{"formula": "NiCoFe2", "sg": "#123", "case": "-1% biaxial strain in the (001) plane", "xc": "MACE-MPA-0 (machine-learned potential)", "strain energy Es [meV/atom]": 0.878, "⟨σ∥⟩ (tension positive) [GPa]": -1.119}
{"formula": "tetragonal strontium tin oxide", "sg": "#140", "case": "+0.75% uniaxial strain along [001]", "xc": "DFT-PBEsol", "strain energy Es [meV/atom]": 0.493, "σ (uniaxial, tension positive) [GPa]": 1.742}
{"formula": "PdCs2F6", "sg": "#225", "case": "+2% uniaxial strain along [111]", "xc": "DFT-PBEsol", "strain energy Es [meV/atom]": 0.527, "σ (uniaxial, tension positive) [GPa]": 0.368}
{"formula": "Zn2MgO3", "sg": "#156", "case": "-0.75% biaxial strain in the (0001) plane", "xc": "DFT-r2SCAN", "strain energy Es [meV/atom]": 1.032, "⟨σ∥⟩ (tension positive) [GPa]": -1.789}
{"formula": "3C-carborundum", "sg": "#216", "case": "+1% biaxial strain in the (001) plane, other dimensions held", "xc": "PET-OMat-S (machine-learned potential)", "strain energy Es [meV/atom]": 3.184, "⟨σ∥⟩ (tension positive) [GPa]": 4.780}
{"formula": "trirutile lithium hexafluorotitanate", "case": "-1.5% uniaxial strain along [100]", "xc": "DFT-r2SCAN", "strain energy Es [meV/atom]": 0.431, "σ (uniaxial, tension positive) [GPa]": -0.878}
{"formula": "2H-tungsten(IV) selenide", "sg": "#194", "case": "-1% biaxial strain in the (0001) plane", "xc": "GFN1-xTB (tight binding)", "strain energy Es [meV/atom]": 2.440, "⟨σ∥⟩ (tension positive) [GPa]": -2.118}
{"formula": "Ti3HfSi4", "sg": "#6", "case": "+2.25% shear strain between [100] and [010]", "xc": "MACE-MPA-0 (machine-learned potential)", "strain energy Es [meV/atom]": 3.452, "stress in shear [GPa]": 3.195}
{"formula": "NbTaN2", "sg": "#187", "case": "+4.5% uniaxial strain along [11-20], other dimensions held", "xc": "PET-OMat-S (machine-learned potential)", "strain energy Es [meV/atom]": 38.28, "σ (uniaxial, tension positive) [GPa]": 23.56}
{"formula": "AlGaInP3", "sg": "#44", "case": "-2% biaxial strain in the (001) plane", "xc": "MACE-MPA-0 (machine-learned potential)", "strain energy Es [meV/atom]": 6.358, "⟨σ∥⟩ (tension positive) [GPa]": -2.252}
{"formula": "Y2CsCAs", "sg": "#99", "case": "+0.5% biaxial strain in the (001) plane", "xc": "PET-MAD-S 1.6 (machine-learned potential)", "strain energy Es [meV/atom]": 0.552, "⟨σ∥⟩ (tension positive) [GPa]": 0.505}
{"formula": "Co2GeSi", "sg": "#4", "case": "+2.4% uniaxial strain along [001], other dimensions held", "xc": "DFT-PBEsol", "strain energy Es [meV/atom]": 6.142, "σ (uniaxial, tension positive) [GPa]": 6.936}
{"formula": "Sn2SiGe3", "sg": "P3m1", "case": "-0.75% biaxial strain in the (0001) plane", "xc": "DFT-r2SCAN", "strain energy Es [meV/atom]": 1.633, "⟨σ∥⟩ (tension positive) [GPa]": -1.215}
{"formula": "SnGe5N8", "sg": "#6", "case": "+1.2% biaxial strain in the (001) plane", "xc": "DFT-PBEsol", "strain energy Es [meV/atom]": 2.882, "⟨σ∥⟩ (tension positive) [GPa]": 3.070}
{"formula": "GeSi7", "sg": "#38", "case": "+1% uniaxial strain along [001]", "xc": "Tersoff (force field)", "strain energy Es [meV/atom]": 0.590, "σ (uniaxial, tension positive) [GPa]": 0.949}
{"formula": "ZnMgO2", "sg": "#160", "case": "-0.8% biaxial strain in the (0001) plane", "xc": "PBE+D3", "strain energy Es [meV/atom]": 1.198, "⟨σ∥⟩ (tension positive) [GPa]": -1.717}